GeTe (germanium(II) telluride), two-dimensional (2D) nanosheet
functional: PW91
ionization energy: 4.4 eV

MnCl2 (manganous chloride), two-dimensional (2D) nanosheet
functional: r2SCAN
remark: not the ground state
ionization energy: 6.9 eV

Cu2WS2Se2, two-dimensional (2D) nanosheet, +1.6% biaxial strain in its plane
functional: LDA
remark: doubtful
ionization energy: 5.8 eV

MgSc2Se4, sheet
functional: HSE06
ionization energy: 6.0 eV

CuAlTe2 (copper aluminium ditelluride), two-dimensional (2D) nanosheet, +6% uniaxial strain in its plane, at right angles to a shortest lattice vector, other dimensions held
functional: PW91
ionization energy: 4.5 eV

BN, sheet
functional: PBEsol
ionization energy: 5.9 eV

SnBrI, sheet
functional: r2SCAN
remark: doubtful
ionization energy: 6.1 eV

SnSeTe, two-dimensional (2D) nanosheet
functional: r2SCAN
remark: doubtful
ionization energy: 5.7 eV